Computed values

crystal  method  calculated direct band gap [eV]  calculated Eg (with SOC) [eV]
HP-KB₃O₅  HSE06  7.66  7.66